DFT results

hybrid DFT (HSE06) run on MgZn4O5 (#156) finished: formation energy per atom = -1.78 eV per atom
hybrid DFT (HSE06) run on CuHg2InSe4 (#121) finished: formation energy per atom = -0.45 eV per atom